Simulation summary

CaPdIn2 [Cmcm] by r2SCAN+rVV10 -> K0 71 GPa
CsPbLaF6 [#44] by r2SCAN -> K0 59 GPa
Ca3MgFe2(CO3)6 [P-1] by r2SCAN+U -> K0 100 GPa
Ag3Al5 [Cm] by r2SCAN -> K0 101 GPa
AgCuNiSnO4 [#10] by r2SCAN -> K0 142 GPa
Mo3Mn3B8 [#25] by r2SCAN -> K0 266 GPa
α-Y2Si2O7 [P-1] by r2SCAN -> K0 137 GPa [lab value: Y2Si2O7 (γ, P21/c): bulk modulus 112 GPa (ceramic)]
Th5AsS4 [#71] by r2SCAN -> K0 118 GPa
Nb2S [#129] by r2SCAN -> K0 74 GPa
Sr3MgZn3 [#63] by r2SCAN -> K0 28 GPa
YTaCo4B4 [#123] by r2SCAN -> K0 203 GPa
Al2MoO6 [#136] by r2SCAN -> K0 234 GPa